DFT results

DFT-r2SCAN run on Pb3Zr2TiO9 (Cm) finished: electronic permittivity = 5.65, ionic permittivity = 51.4, refractive index = 2.38, birefringence = 0.108, reflectance below the gap = 0.166, electronic polarisability = 30.7 Å³ per formula unit